First-principles data

HSE06-D3(BJ)//r2SCAN+rVV10 with a CCSD(T) cluster correction gives the reaction Si-H* + AlMe2(OiPr) → Si-AlMe(OiPr)* + CH4 (ligand exchange on a hydrogen-ended surface) on H-terminated Si(111) (one H per surface Si atom) (simulation box cross-sectional area: 1.15 nm2) (remark: not checked against measurements) an activation barrier (from the adsorbed state) of 1.45 eV, a transition-state energy (relative to the separated reactants) of 0.88 eV, a reverse barrier (from the adsorbed products) of 1.81 eV and an overall barrier (largest rise from any state to a later one, desorption included) of 1.45 eV.

r2SCAN+rVV10 predicts that the reaction O-H* + SiH3(NSi2H6) → O-SiH2(NSi2H6)* + H2 (first ligand exchange) on α-cristobalite SiO<sub>2</sub>(101) surface with 4.9 single silanol groups/nm² (simulation box cross-sectional area: 1.63 nm2) (remark: this method missed its lab check on barriers) has an activation barrier (from the adsorbed state) of 1.46 eV, a transition-state energy (relative to the separated reactants) of 0.94 eV and a reverse barrier (from the adsorbed products) of 2.23 eV.

ωB97M-V//r2SCAN+rVV10 predicts that the reaction N-H* + Si3H8 → N-SiH(SiH3)2* + H2 on a-Si<sub>3</sub>N<sub>4</sub> with 4.3 NH<sub>2</sub>/nm² and 4.3 NH/nm² (1.16 nm² of surface per supercell) (remark: r2SCAN+rVV10 missed its lab check on barriers; a higher saddle may lie on the way; a lower path may exist; its edge-sharing tetrahedra may be unusually reactive; one patch of a glass that a learned potential made; the slab has a lower form) has an activation barrier (from the adsorbed state) of 1.68 eV and a transition-state energy (relative to the separated reactants) of 0.97 eV.

RPBE//r2SCAN+rVV10 predicts that the reaction Ge (second layer) + Si (top layer) → Ge (top layer) + Si (second layer) (direct exchange between the top two layers; the two bonded atoms swap places directly, with no adatom or vacancy to help) on H-covered Si(001)-2×1, strained by −3.0% in its plane (2.22 nm² cell) (remark: not checked against measurements) has an activation barrier of 2.98 eV and a reverse barrier of 2.92 eV.

optB88-vdW//r2SCAN+rVV10 predicts that the reaction SnCl4 → SnCl3* + Cl* on H-terminated Ge(100)-(2×1), one H per surface dimer atom (1.28 nm² of surface per supercell) (remark: r2SCAN+rVV10 missed its lab check on barriers; a lower path may exist) has an activation barrier (from the adsorbed state) of 1.19 eV and a transition-state energy (relative to the separated reactants) of 0.66 eV.

ωB97M-V//r2SCAN+rVV10 predicts that the reaction O-H* + Ru(C6H6)(chd) → O-Ru(chd)(C6H6·H)* (Ru(C6H6)(chd) = (benzene)(1,3-cyclohexadiene)ruthenium) on amorphous HfO<sub>2</sub> film surface with an areal OH density of 6.7/nm² (1.19 nm² of surface per supercell) (remark: r2SCAN+rVV10 missed its lab check on barriers; a lower path may exist; one patch of a glass that a learned potential made) has an activation barrier (from the adsorbed state) of 2.48 eV and a transition-state energy (relative to the separated reactants) of 1.09 eV.

RPBE//r2SCAN+rVV10 gives the reaction N-H* + SiMe3(NMe2) → N-SiMe3* + HNMe2 (first ligand exchange) on GaN(10-10), with one NH2 on each top Ga and one H on each top N (0.99 nm² cell) (remark: r2SCAN+rVV10 missed its lab check on barriers) an activation barrier (from the adsorbed state) of 2.15 eV, a transition-state energy (relative to the separated reactants) of 2.53 eV, a reverse barrier (from the adsorbed products) of 1.92 eV and an overall barrier (largest rise from any state to a later one, desorption included) of 2.53 eV.

r2SCAN+rVV10 gives the reaction aniline → C6H6N* + H* (by C-H scission) on (0001) surface of ruthenium with all fcc hollow sites occupied by hydrogen atoms (1.01 nm² of surface per supercell) (remark: this method missed its lab check on barriers) an activation barrier (from the adsorbed state) of 2.24 eV and a transition-state energy (relative to the separated reactants) of 1.42 eV.

r2SCAN+rVV10 gives the reaction SiMe3Cl → SiMe3* + Cl* (SiMe3Cl = chlorotrimethylsilane) on pristine TiN(100) (1.16 nm² of surface per supercell) (remark: this method missed its lab check on barriers; its electronic state is in doubt) an activation barrier (from the adsorbed state) of 0.87 eV and a transition-state energy (relative to the separated reactants) of 0.16 eV.

optB88-vdW//r2SCAN+rVV10 predicts that the reaction WF6 → WF5* + F* on clean Mo(110) (1.12 nm² of surface per supercell) (remark: r2SCAN+rVV10 missed its lab check on barriers; a higher saddle may lie on the way; a lower path may exist; the adsorbed molecule has a nearly broken bond) has an activation barrier (from the adsorbed state) of 0.57 eV.

r2SCAN+rVV10 predicts that the reaction H(g) + Cl* → HCl(g) (abstraction by a radical) at a surface Si atom on Cl-terminated Si(001)-(2×1) with a subsurface P neighbour (one atom, just below the reaction site) (slab model with a 2.36 nm² lateral cell) (remark: this method missed its lab check on barriers) has an activation barrier (from the adsorbed state) of 0.25 eV, a transition-state energy (relative to the separated reactants) of 0.18 eV, a reverse barrier (from the adsorbed products) of 1.56 eV and an overall barrier (largest rise from any state to a later one, desorption included) of 0.25 eV.

RPBE//r2SCAN+rVV10 gives the etch step (*C)2SiF2 + HF(g) → (*C)SiF3 + *CH (HF breaking the Si-C back bond; once the site has reacted with 1 HF) on SiC (4H polytype, (0001) surface, each top Si singly H-terminated) (simulation box with 0.98 nm² in-plane area) (remark: r2SCAN+rVV10 missed its lab check on barriers; on the hexagonally stacked one of this polytype's two terraces) an activation barrier (from the adsorbed state) of 2.41 eV and a transition-state energy (relative to the separated reactants) of 2.37 eV.